Computed values

[HSE06 on r2SCAN geometries] a-InGaZnO4 (cooling rate 270 K/ps), metal atom (of those within 4 Å) whose 1s level changes most at an O vacancy (charge +2) (remark: such values missed their lab check; a learned potential made the glass; some sites include a lasting rearrangement of the glass): size of the quadrupole coupling C_Q of ⁶⁷Zn (mean over 12 sites where that is Zn) = 39.9 MHz, size of the quadrupole coupling C_Q of ⁶⁷Zn (lowest of 12 sites where that is Zn) = 15.4 MHz, size of the quadrupole coupling C_Q of ⁶⁷Zn (highest of 12 sites where that is Zn) = 60.0 MHz, scatter (1σ) of the size of the quadrupole coupling C_Q of ⁶⁷Zn (over 12 sites where that is Zn) = 14.6 MHz, size of the quadrupole coupling C_Q of ⁶⁷Zn (mean over the 7 sites where it's bonded to 4 O) = 30.2 MHz